vacuum-separated ZrO₂ (111) slab containing 5 cation layers and constructed from the monoclinic structure (space group P21/c), in-plane lattice constants optimized, areas taken before relaxation, unpassivated by r2SCAN+rVV10 (remark: not checked against measurements; the k-mesh can miss a band edge) -> ionisation energy (mean of both faces) 7.18 eV, electron affinity averaged over both surfaces 2.89 eV, calculated bandgap (counting any surface states) 4.3 eV
a free-standing (110) film of 6 cation layers cut from tetragonal (P42/nmc) HfO2, indexed on a 3.6 × 3.6 × 5.2 Å cell, in-plane lattice relaxed, with areas as cut, bare, held to its symmetry by HSE06 on r2SCAN+rVV10 geometries (remark: this method missed its lab check; keeps its phase only while its symmetry is held; the k-mesh can miss a band edge) -> ionisation energy I from bulk Ev (mean of top and bottom faces) 9.15 eV
a free-standing (101) film of 5 cation layers cut from tetragonal (P42/nmc) Hf0.5Zr0.5O2, indexed on a 3.6 × 3.6 × 5.2 Å cell, Hf and Zr in alternate planes, with 3 NH3 taken up on each face per 45 Å² cell by r2SCAN+rVV10 (remark: not checked against measurements; it may have no barrier to the lower form; some molecules are loosely bound and turn easily; sensitive to the arrangement of H; only metastable; the k-mesh can miss a band edge) -> ionization potential (IP) at the face with the higher vacuum level 4.95 eV, E_vac − E_VBM at the surface with the lower E_vac 4.58 eV, higher-vacuum-level-side electron affinity 1.04 eV, electron affinity Eea of the termination with the lower vacuum energy 0.67 eV, calculated bandgap (counting any surface states) 3.9 eV
5-cation-layer brookite TiO₂(100) slab in vacuum, Miller indices referred to a 9.2 × 5.4 × 5.1 Å cell, clean surface by HSE06 on r2SCAN+rVV10 geometries (remark: not checked against measurements; the k-mesh can miss a band edge) -> ionization potential (IP) at the face with the higher vacuum level 8.98 eV, E_vac − E_VBM at the surface with the lower E_vac 8.81 eV, higher-vacuum-level-side electron affinity 5.13 eV, electron affinity Eea of the termination with the lower vacuum energy 4.97 eV, calculated bandgap (counting any surface states) 3.8 eV
(110) slab in vacuum with 5 cation layers cleaved from bulk α-PbO₂-type SnO₂ (space group Pbcn), Miller indices referred to a 4.7 × 5.7 × 5.2 Å cell, clean surface by one-shot HSE06 on r2SCAN+rVV10 orbitals and geometries (remark: this method missed its lab check; the k-mesh can miss a band edge) -> ionisation energy I from bulk Ev (mean of top and bottom faces) 8.77 eV
free-standing wz-AlN(101̄0) (bulk space group P6_3mc, thickness of 4 cation layers), adsorbate-free by one-shot HSE06 on r2SCAN+rVV10 orbitals and geometries (remark: not checked against measurements; the k-mesh can miss a band edge) -> ionisation energy (mean of both faces) 6.46 eV, electron affinity averaged over both surfaces 2.58 eV, calculated bandgap (counting any surface states) 3.9 eV
vacuum-separated HfO₂ (001) slab containing 6 cation layers and constructed from the monoclinic structure (space group P21/c), 2×1 cell, bare, doped with 2 Gd for Hf and 1 O vacancy per 53 Å² cell, dopants in the second cation layer by r2SCAN+rVV10 (remark: not checked against measurements; includes a move of the O vacancy to the surface; the k-mesh can miss a band edge; 4f levels left out) -> ionization energy of the surface near the dopants 6.30 eV, VBM depth below the far-side vacuum level 7.41 eV, electron affinity of the surface near the dopants 2.78 eV, surface electron affinity on the side of the slab furthest from the dopant atoms 3.89 eV, calculated bandgap (counting any surface states) 3.5 eV